Simulation summary

Li2BrCl (Imma) / GGA-PBEsol / atomic volume: 18.0 Å³ per atom
Ta6ZrC7 (#166), +1% uniaxial strain along [0001] / GGA-PBEsol / atomic volume: 11.2 Å³ per atom